Q: What does DFT (PBE) give for ScTiN2 in Pmmn, orthorhombic?
A: The lattice constant a is 3.080 Å, the cell parameter along the b axis is 4.382 Å and the unit-cell edge length c is 6.198 Å.

Q: What does DFT (PBE) give for ordered In0.5Ga0.5Sb in P3m1, trigonal?
A: The lattice constant a is 4.532 Å and the unit-cell edge length c is 7.483 Å.

Task: estimate the DFT-LDA result for Ta2NbAl9 in C2/m, monoclinic.
Answer: lattice constant a 9.292 Å, cell parameter along the b axis 3.802 Å and unit-cell edge length c 11.39 Å

Task: estimate the r2SCAN meta-GGA result for Sn incorporated on the Ti sublattice (Sn_Ti) in TiZrCN in R3m, rhombohedral (14.3% Sn doping).
Answer: lattice constant a 3.195 Å, unit-cell edge length c 15.56 Å, average distance from the dopant site to its 6 nearest neighbors 2.261 Å and ΔV/V (per-atom volumes) 2.025 %

Task: estimate the DFT (PBEsol) result for Nb incorporated on the Ti sublattice (Nb_Ti) in BaTiO3 in Pmm2, orthorhombic (-1% equibiaxial strain parallel to (100), Nb doping level 25%).
Answer: lattice constant a 3.916 Å, cell parameter along the b axis 4.026 Å, unit-cell edge length c 4.003 Å, average distance from the dopant site to its 6 nearest neighbors 1.993 Å and ΔV/V (per-atom volumes) 1.093 %

Q: What does PBE+D3(BJ) give for PbZnSSe in P3m1, trigonal?
A: The lattice constant a is 3.913 Å and the unit-cell edge length c is 15.16 Å.

Q: What does DFT (PBEsol) give for Ga substituting for Pb in PbGe3 in P63mc (1 in 8)?
A: The lattice constant a is 4.177 Å, the unit-cell edge length c is 13.96 Å, the average distance from the dopant site to its 4 nearest neighbors is 2.461 Å and the ΔV/V (per-atom volumes) is -2.165 %.

Task: estimate the DFT-LDA result for ZnSnO3 in C2/m, monoclinic.
Answer: lattice constant a 12.73 Å, cell parameter along the b axis 3.216 Å, unit-cell edge length c 5.984 Å, volumetric mass density 6.485 g/cm3, average distance from each atom to its closest neighbor 1.939 Å and lattice parameter β (conventional cell) 103.9 degrees